Computed values

formula  system  theory  remark  Fermi level above the amorphous In2O3 VBM at which charge states +3 and +2 have equal formation energy [eV]
nitrogen on the oxygen site with added fluorine near the interface of a-HfO2 on a-In2O3  0.6 angstroms inside the In2O3 (amorphous) from interface 1  HISS  one site in one model; one charge is only metastable; the glass itself may hold the carrier; the defect moves or rebonds away from this site; includes a wider rearrangement of the stack; an unsure charge correction; its depth differs with its charge; the same calculation in HSE06 missed its lab check  3.51